At the HISS level, O interstitial near the amorphous HfO$_2$/amorphous InGaZn$_4$O$_7$ interface (1.2 Å into the amorphous HfO2 from interface 1, bonded to 2 O at charge +2, bonded to 2 Hf + 1 Zn at charge -2) (remark: one site in one model; a metastable level in HSE06; includes a wider rearrangement of the stack; the defect moves or rebonds away from this site; the same calculation in HSE06 missed its lab check) shows a (-1/-2) charge transition level above the VBM of amorphous InGaZn$_4$O$_7$ of 2.20 eV.
At the r2SCAN level, Hf substituting for Zn, with H added, near the a-Al$_2$O$_3$/a-InGaZn$_4$O$_7$ interface (2.3 Å into the amorphous InGaZn4O7 from interface 1) (remark: one site in one model; one charge is only metastable; the glass itself may hold the carrier; the same calculation in HSE06 missed its lab check) shows a (+3/+1) charge transition level above the VBM of amorphous InGaZn$_4$O$_7$ of 1.42 eV.